Calculated properties

At the r2SCAN+U level, CrTcF6 (#12) shows a conduction-band density-of-states effective mass of 1.9 m_0, an effective density of states for electrons at T = 300 K of 6.8e+19 cm^-3, a separation between the lowest conduction band and the next one of the same spin of 0.57 eV, a separation between E_c↑ and E_c↓ of 0.97 eV, a hole eff. mass of 2.6 m_0 and an effective hole mass for density of states calculations of 5.4 m_0. At the r2SCAN+U+rVV10 level, Co5FeO12 (C2/m) shows a saturation magnetization of 0.20 T. At the r2SCAN level, SrMgAu4Zn2 (#166) shows a plasma energy ħω_p of 5.92 eV, a √⟨v_F²⟩ of 9.08 ×10⁵ m/s, an electrical resistivity times electron MFP of 13.6 ×10⁻¹⁶ Ω m², a smallest principal plasma frequency of 3.62 eV, an ω_p,max of 6.78 eV and a ρ_0λ along the best axis of 10.6 ×10⁻¹⁶ Ω m². At the r2SCAN level, Y2Au4Zn3Al (P-4m2) shows a density of states at the Fermi level of 0.47 per eV per atom. According to r2SCAN+rVV10, CuGa4AlTe8 (#111) has a conduction-band effective mass of 0.34 m_0. At the r2SCAN level, LiAc2BiS5 (#36) shows a per-atom electron population of the occupied Bi(6s) states of 1.9, a centre of gravity of the occupied Bi 6s states with respect to the top of the valence band of -9.72 eV, a per-atom electron population of the occupied Bi(6p) states of 2.1, a per-atom electron population of the occupied Ac(6d) states of 1.7, a per-atom electron population of the occupied Ac(5f) states of 0.5 and a centre of gravity of the occupied Ac 5f states with respect to the top of the valence band of -3.05 eV. According to r2SCAN, Nb2Co3Ir3 (#47) has a mean atomic volume of 14 A^3/atom. At the r2SCAN level, Sr4PdGa (#15) shows a principal EFG component V_zz at the Pd site of 4.73 ×10²¹ V/m², a (V_xx − V_yy)/V_zz at the Pd site of 0.93, a magnitude of C_Q(Pd) of 75.5 MHz, a frequency of the uppermost Pd NQR line of 20.2 MHz, a principal EFG component V_zz at the Ga site of 5.91 ×10²¹ V/m² and a (V_xx − V_yy)/V_zz at the Ga site of 0.14. According to r2SCAN+U, FrK2VO4 (#121) has an average volume of francium atoms by Bader partitioning of 38.8 Å³, an average volume of potassium atoms by Bader partitioning of 20.3 Å³, an average volume of vanadium atoms by Bader partitioning of 7.8 Å³ and an average volume of oxygen atoms by Bader partitioning of 19.1 Å³. According to r2SCAN+rVV10 shifted to the HSE06 gap, KBrCl (#12) has a refractive index (589 nm, 19° from c) of 1.56, a refractive index n along [010] at λ = 589 nm of 1.56 and a n(589 nm) at 17° from the a axis of 2.56. At the r2SCAN+rVV10 level, K3ZnIn3Br8 (#166) shows an E_f of -1.2 eV/atom. At the r2SCAN level, the 119Sn nuclear gamma resonance (NGR) spectrum of Zr12AlSn3 (#123) shows a site-averaged isomer shift δ_IS (CaSnO3 or SnO2 reference) of 1.47 mm/s. According to r2SCAN, Zr4Ti3 (P63/m) has a R(450 nm) of 61 %, a R(550 nm) of 61 %, a R(633 nm) of 62 % and a R(650 nm) of 61 %. According to HSE06, TlHSeO3 (#2) has a theoretical band gap E_g of 4.2 eV. At the r2SCAN level, Sc2CrInC (#123) shows a principal EFG component V_zz at the Sc site of -9.25 ×10²¹ V/m², a (V_xx − V_yy)/V_zz at the Sc site of 0.11, a magnitude of C_Q(Sc) of 49.2 MHz, a frequency of the uppermost Sc NQR line of 10.5 MHz, a principal EFG component V_zz at the Cr site of -12.2 ×10²¹ V/m² and a (V_xx − V_yy)/V_zz at the Cr site of 0.00. According to r2SCAN+U, Sr2YFe3O8 (#123) has a conduction-band density-of-states effective mass of 3.2 m_0, an effective density of states for electrons at T = 300 K of 1.5e+20 cm^-3, a separation between the lowest conduction band and the next one of the same spin of 0.22 eV, a hole eff. mass of 0.68 m_0, an effective hole mass for density of states calculations of 2.2 m_0 and a hole effective density of states (Nv) at 300 K of 8.2e+19 cm^-3. According to r2SCAN, Sr3N2 (#167) has an average volume of strontium atoms by Bader partitioning of 20.9 Å³ and an average volume of nitrogen atoms by Bader partitioning of 25.0 Å³. At the r2SCAN+rVV10 level, CaIn2Bi2 (#63) shows a mean energy of the filled bismuth 6p states measured from the Fermi level of -2.36 eV. At the r2SCAN level, La2InSi2 (#127) (remark: metallic, and in good metals electrons carry most of the heat) shows a K/μ of 1.69, a longitudinal speed of sound of 4.36 km/s, a v_t of 2.50 km/s, a Debye sound velocity v_D of 2.78 km/s, a T_Debye of 281 K and a minimum lattice thermal conductivity of 0.60 W/m·K. At the r2SCAN level, Rh3PtZn4 (#123) shows a density of states at the Fermi level of 0.35 per eV per atom. According to r2SCAN, ScZrC (#12) has a nearest-neighbour bond length d(Zr–C) of 2.27 Å and a nearest-neighbour bond length d(Sc–C) of 2.29 Å. According to r2SCAN+rVV10, Cs3InI4 (Cmmm) has a centre of gravity of the occupied I 5p states with respect to the top of the valence band of -1.25 eV. According to r2SCAN, Sc5HfGa6 (#71) has a CIELAB lightness L* of 81, a colour parameter a* of 1, a color parameter b* of 2 and a metric chroma C*_ab of 2. According to r2SCAN, Rb4TlLa3O8 (#166) has a nearest-neighbour bond length d(Tl–O) of 2.42 Å, a nearest-neighbour bond length d(La–O) of 2.43 Å and a nearest-neighbour bond length d(Rb–O) of 2.93 Å.